* ZnPVO5 (space group C2/c, monoclinic), neutral vacant P site, 32-atom simulation cell: HISS computed maximum bandgap in the neighbourhood of the Fermi energy 2.028 eV, computed gap between the highest occupied and lowest unoccupied levels 1.415 eV, total magnetization of the cell 3 μB, max. atomic spin moment m_s 0.796 μB
* Pt4Co3W2 (space group C2/m, monoclinic): HSE06 (remark: doubtful: the cell isn't fully relaxed) net magnetization 0.67 μ_B/atom
* TiPdAu (space group I4mm): PET-OMAD-S (machine-learned potential) bulk modulus 171 GPa
* Ti2ZrN3 (space group P-3m1, trigonal), neutral H interstitial, pure-element reservoirs, 48-atom supercell: PET-OMAD-S (machine-learned potential) defect formation enthalpy ΔH_f 1.51 eV
* Y8GeAs3Te3 (space group R-3m, rhombohedral), neutral vacant Y site (6-fold site), pure-element reservoirs, 30-atom supercell: r²SCAN+SOC (remark: doubtful: it includes the strain energy of another functional's geometry) defect formation enthalpy ΔH_f 2.69 eV
* SrPuO4 (space group R-3m), N substituting for O (4-fold site), 1 in 16: HSE06 (remark: doubtful: the cells may be in different spin or electronic states, so their differences needn't come from the stated change) N(E) within ~0.4 eV of E_F 0.002 states/eV per atom, max. atomic spin moment m_s 1.997 μB
* Cd2SSe (space group Cm, monoclinic), neutral Li interstitial, 32-atom simulation cell: PBEsol computed maximum bandgap in the neighbourhood of the Fermi energy 0.684 eV, computed gap between the highest occupied and lowest unoccupied levels 0.000 eV
* RhNi3 (space group Pm-3m), (111) surface, 8.2 Å film: vdW-DF-cx (remark: doubtful) N(E) within ~0.2 eV of E_F 1.768 states/eV per atom
* MgNaSb (001) surface (space group P4/nmm, tetragonal), t_film = 7.6 Å: HSE06@PBE ionization energy 3.41 eV
* Pd2BaP4 (100) surface (space group I4/mmm, tetragonal), t_film = 3.4 Å: PBEsol electron work function 4.72 eV
* CuFeBr3I (space group P1), Se substituting for Br (site 2 of 3), 1 in 12: BEEF-vdW max. atomic spin moment m_s 3.547 μB
* SnMg4Sr2Ge3 (space group P-4m2, tetragonal), neutral vacant Ge site (5-fold site), pure-element reservoirs, 30-atom supercell: optB86b-vdW (remark: doubtful: it includes the strain energy of another functional's geometry) defect formation enthalpy ΔH_f 2.10 eV
* Al3U (111) surface (space group Pm-3m, cubic), t_film = 4.9 Å: MS-PBEl (remark: not the ground state) net magnetization 0.70 μ_B/atom
* YPt2Cu (space group P4/mmm), neutral Y-on-Cu antisite, 32-atom cell: PBEsol (remark: doubtful) N(E) within ~0.4 eV of E_F 0.261 states/eV per atom
* Pb8SSe7 (space group Pmmm), neutral S interstitial, 32-atom cell, from the pure elements: SevenNet-l3i5 (machine-learned potential) defect formation enthalpy ΔH_f 1.31 eV
* PtSr2H6 (space group Cmce, orthorhombic), neutral H self-interstitial, 36-atom simulation cell: Hartree-Fock (remark: doubtful) computed maximum bandgap in the neighbourhood of the Fermi energy 2.554 eV